bcc aluminum by HSE -> computed band gap 0.0 eV [experiment: Al (Fm-3m): band gap = 0 eV (a metal, no gap)]
Y4SiPTeSe (space group Imma), C2/m order with 50% unlike pairs by r²SCAN+SOC (remark: doubtful: it includes the strain energy of another functional's geometry) -> formation energy -1.7 eV/atom
intermetallic NiCu6 (space group C2/m, No. 12), under uniaxial strain of +0.75% in the [010] direction by HSE -> volume 12 Å³/atom
intermetallic Ni3Pb4 (space group C2/m, No. 12), using the Ni3Sn4 cell parameters by N12 -> density of states within about 0.2 eV of the Fermi level 0.429 states/eV per atom